Simulation summary

| crystal | symmetry | system | theory | strain normal to the (0001) plane [%] |
|---|---|---|---|---|
| hexagonal cesium magnesium trichloride | No. 194 | +0.5% equibiaxial strain in (0001) | PBE | -0.072 |
| hexagonal Pd2Ge | P-62m | -1.5% biaxial strain in the (0001) plane | PBEsol | 2.799 |
| HfWN2 | No. 174 | +0.8% equibiaxial strain in (0001) | PBE | -0.393 |
| Bi8Te9 | No. 166 | -1% equibiaxial strain in (0001) | r2SCAN+D3(BJ) | 1.189 |
| delta-tungsten mononitride | - | +2.4% equibiaxial strain in (0001) | PBE | -1.768 |
| ordered Sc0.25Ga0.25Al0.5N | No. 156 | +0.75% equibiaxial strain in (0001) | PBEsol | -0.561 |
| La2NP | No. 166 | -4.5% equibiaxial strain in (0001) | PBE | 3.583 |
| Sn3S5Se | No. 156 | -1.5% equibiaxial strain in (0001) | PBE+D3(BJ) | 1.330 |
| berndtite (tin(IV) sulfide) | No. 164 | -1.2% equibiaxial strain in (0001) | PBE+D3(BJ) | 1.036 |
| Y2Sc3N5 | R-3m | -4.5% biaxial strain in the (0001) plane | PBE | 2.077 |
| ordered Ta0.5Nb0.5S0.5Se1.5 | No. 156 | +3% equibiaxial strain in (0001) | PBE+D3(BJ) | -1.353 |
| ordered HgS0.5Se0.5 | No. 156 | +2.4% equibiaxial strain in (0001) | PBEsol | -2.143 |
| ordered ZnSn0.5Ge0.5O3 | No. 146 | +1% equibiaxial strain in (0001) | PBE | -0.716 |
| Au2CuSn3 | P63/mmc | -0.75% biaxial strain in the (0001) plane | r2SCAN | 0.538 |
| TiSiO4 (titanium orthosilicate) | No. 186 | +0.5% equibiaxial strain in (0001) | PBEsol | -0.587 |
| hexagonal BaVSe3 | P63/mmc | +1.5% biaxial strain in the (0001) plane | PBE | -0.840 |